Computed values

## SrScPt2Ga2 [P-3m1], (11-20) surface, 8.8 Å film
r2SCAN meta-GGA results
density of states within about 0.2 eV of the Fermi energy: 0.621 states/eV per atom